Calculated properties

With TASK, we obtain for an Al vacancy near the pseudomorphic Al0.5Ga0.5N/GaN(0001) interface (3.5 Å into Al0.5Ga0.5N from interface 2, N-face GaN (000-1) / Al0.5Ga0.5N, 4-fold N coordination) (remark: one site in one model; the defect moves or rebonds away from this site; a broken-symmetry spin state; the same calculation in HSE06 missed its lab check) an effective correlation energy U for defect charge q = +1 of 0.24 eV.

Calculations on the reactant complex for gas-phase oxidative addition of CH3CH2I to IrH(CO)3 to give IrH(C2H5)I(CO)3 (spin-zero state) with ωB97X-D3(BJ) yield a C-I internuclear distance for the bond broken in going from reactants to products of 2.13 Å, a Mayer bond order (MBO) of the C–I bond cleaved during the reaction of 1.00, an Ir–C distance (bond formed in the reaction) of 3.75 Å, a Mayer bond order of the new Ir–C bond made by the reaction of 0.00, an Ir–I distance (bond formed in the reaction) of 2.72 Å and a Mayer bond order of the new Ir–I bond made by the reaction of 0.39.

With HSE06 on r2SCAN geometries, we obtain for the metal atom (of those within 4 Å) whose 1s level changes most at an O vacancy (charge +2) in amorphous indium-gallium oxide (1:1 In:Ga) (remark: such values missed their lab check, which had only other elements; a learned potential made the glass; some sites aren't minima in HSE06; some sites include a lasting rearrangement of the glass) a mean magnitude of the ¹¹⁵In quadrupolar coupling constant C_Q over 27 sites where that atom is In of 257 MHz, an unsigned quadrupolar coupling C_Q of the ¹¹⁵In nucleus, lowest value among 27 sites where the species is In of 105 MHz, a ¹¹⁵In C_Q magnitude (max. of 27 In sites) of 414 MHz, a standard deviation (1σ) of the magnitude of the ¹¹⁵In quadrupolar coupling constant C_Q over 27 In sites of 74 MHz, an average absolute ¹¹⁵In quadrupole coupling constant C_Q for the 4 sites where In is bonded to 4 O of 307 MHz and an average absolute ¹¹⁵In quadrupole coupling constant C_Q for the 16 sites where In is bonded to 5 O of 244 MHz.

Calculations on the scandium-fluorine pair (Sc_Hf–F_O) in Hf1 O4 Zr1 (space group Pc) (polar orthorhombic phase, Hf and Zr in alternate (001) planes, charge +1, spin 1/2, on the O site with 2 Hf and 1 Zr at a mean 2.11 Å, about C1 symmetry, nucleus: Sc with 6 O at 2.07 to 2.25 Å and 1 F at 2.15 Å, part of the defect, 2.25 Å from the atom with the most spin) with DD-PBE0 on HSE06 geometries (remark: transition-metal guests' couplings missed their lab check; a lower, rearranged state exists) yield a Fermi contact hyperfine coupling of ⁴⁵Sc of -8.78 MHz and an axial anisotropic part b of the scandium-45 hyperfine tensor (A∥ = a + 2b) of 0.91 MHz.